Crystal & Symmetry & Theory & Index of refraction at 589 nm for light polarized perpendicular to the c-axis & Refractive index along the c axis at 589 nm \\
\hline
NpBr4F & I4/m & r2SCAN+rVV10 shifted to the HSE06 gap & 2.96 & 1.84 \\